At the DFT-r2SCAN level, an O atom (bonded to 1 Ga and 3 Zn; 2.81 Å from the defect) at an O vacancy (charge +2; the missing O was bonded to 2 Ga and 1 Zn; nearest metals Ga at 2.1 Å, Zn at 2.2 Å, Ga at 2.6 Å, Zn at 3.0 Å and In at 3.2 Å) in amorphous InGaZnO₄ (a-InGaZnO₄) (remark: such values missed their lab check; a learned potential made the glass) shows a C_Q (e²qQ/h) of ¹⁷O of -3.24 MHz and an electric field gradient asymmetry parameter of 0.70.